DFT results

r2SCAN+rVV10//rev-vdW-DF2 gives B2(ads) → 2 B(ads) on Ir(111) (remark: the same calculation in rev-vdW-DF2 missed its lab check) an activation barrier from the adsorbed reactant of 0.74 eV.
RPBE//rev-vdW-DF2 predicts that the reaction CH3NH2* → CH2NH2* + H* on Si-terminated MnP-type RhSi(011) (axes b < a < c) has an activation barrier from the adsorbed reactant of 1.69 eV and an energy of the transition state relative to the gas-phase reactant of 0.87 eV.
r2SCAN+rVV10//rev-vdW-DF2 gives the reaction SiF2I2* → SiF2I* + I* on Si-terminated PtSi(011) (axes b < a < c) (remark: the same calculation in rev-vdW-DF2 missed its lab check; the barrier may be too low, as DFT didn't follow the whole path) an activation barrier from the adsorbed reactant of 0.30 eV and an energy of the transition state relative to the gas-phase reactant of -0.25 eV.
rev-vdW-DF2 gives the bond-breaking step CH$_{3}$OH* → CH$_{3}$O* + H* on fluorine-precovered molybdenum (110), 10.7 F nm⁻² (simulation cell of 1.12 nm² in the surface plane) (remark: this method missed its lab check on clean surfaces' barriers; the layer rearranges into a lower form than its reference; the layer has a lower arrangement that the search missed; the barrier may be too high, as the path starts above the reactants' lowest state; counts from the reactant's rearranged layer; the top may be too high, as its layer is in a higher form than the reactant's) an activation barrier from the adsorbed reactant of 0.74 eV.
rev-vdW-DF2 predicts that scission of surface-bound CH$_{2}$C into surface-bound CH$_{2}$ and a carbon adatom on Rh(211) (remark: this method missed its lab check) has an activation barrier from the adsorbed reactant of 1.27 eV.
r2SCAN+rVV10//rev-vdW-DF2 gives ring cleavage of surface-bound cyclo[CH(O)CHCHCHCH] to give the open-chain species CHCHCHCHCHO* on Ni(111) (remark: the same calculation in rev-vdW-DF2 missed its lab check) an activation barrier from the adsorbed reactant of 0.51 eV.
rev-vdW-DF2 predicts that the surface dissociation step C$_{2}$H$_{5}$* + * → C$_{2}$H$_{4}$* + H* on Al/Co-terminated CoAl(110) (remark: this method missed its lab check) has an activation barrier from the adsorbed reactant of 0.17 eV.
rev-vdW-DF2 gives the decomposition of adsorbed Ta(CH$_{3}$)(NH$_{3}$)Cl$_{2}$ to adsorbed Ta(CH$_{3}$)(NH$_{2}$)Cl$_{2}$ and adsorbed H on the nitrogen-terminated (10-11) face of ε-TaN (remark: this method missed its lab check) an activation barrier from the adsorbed reactant of 0.79 eV.
RPBE//rev-vdW-DF2 gives the surface reaction AlClI* → AlCl* + I* on the Al-terminated γ-TiAl(110) surface an activation barrier from the adsorbed reactant of 0.22 eV.
rev-vdW-DF2 predicts that the reaction SiBr3I* → SiBr3* + I* on Si-terminated TiSi(210) (axes b < c < a) (remark: this method missed its lab check; it probably has a faster way to split; DFT didn't follow the whole path) has an activation barrier from the adsorbed reactant of 0.11 eV and an energy of the transition state relative to the gas-phase reactant of -0.86 eV.
RPBE//rev-vdW-DF2 gives the bond scission of adsorbed SiF$_{3}$N(CH$_{3}$)$_{2}$ that gives N(CH$_{3}$)$_{2}$* and SiF$_{3}$* on the Si-terminated (111) surface of NiSi$_{2}$ (remark: the reactant is unbound in this method, so this means little) an activation barrier from the adsorbed reactant of 1.14 eV.
RPBE//rev-vdW-DF2 predicts that the reaction Ru(dmbd)* → Ru* + dmbd* on Al-terminated RuAl(100) (dmbd: 2,3-dimethylbutadiene) (remark: DFT didn't follow the whole path) has an activation barrier from the adsorbed reactant of 1.52 eV.
RPBE//rev-vdW-DF2 gives cyclo[CH(O)CHCHCHCHCHCHCH]* → cyclo[C(O)CHCHCHCHCHCHCH]* + H* on Cu(111) an activation barrier from the adsorbed reactant of 0.55 eV.
RPBE//rev-vdW-DF2 gives the reaction Ti(CH3CH(CH3)O)2(NH)* → Ti(CH3CH(CH3)O)2* + NH* on N/Ti-terminated TiN(100) an activation barrier from the adsorbed reactant of 2.52 eV.
r2SCAN+rVV10//rev-vdW-DF2 predicts that the bond scission of adsorbed CH$_{3}$C(CH)C(CH$_{2}$)CH$_{3}$ that gives CH$_{3}$C(C)C(CH$_{2}$)CH$_{3}$* and H* on ruthenium (0001) (remark: the same calculation in rev-vdW-DF2 missed its lab check) has an activation barrier from the adsorbed reactant of 0.25 eV.
rev-vdW-DF2 gives the dissociation of adsorbed SiHCl$_{3}$ into adsorbed SiHCl$_{2}$ and Cl on Mo/Si-terminated tetragonal MoSi$_{2}$(110) (remark: this method missed its lab check) an activation barrier from the adsorbed reactant of 0.19 eV and an energy of the transition state relative to the gas-phase reactant of -1.64 eV.